Crystal, Functional, Remark, Rh-O distance in the transition state (breaking bond) [Å], Magnitude of the transition state's imaginary frequency (rigid slab) [cm-1], Net Bader charge on the adsorbate in the transition state [e], Zero-point correction to the forward barrier [eV]
the reaction Rh(CH3C(O)CHC(CH2)O)(CO)2* → Rh(CO)2* + CH3C(O)CHC(CH2)O* on Rh(111), rev-vdW-DF2, DFT didn't follow the whole path, 2.11, 80, -0.58, -0.05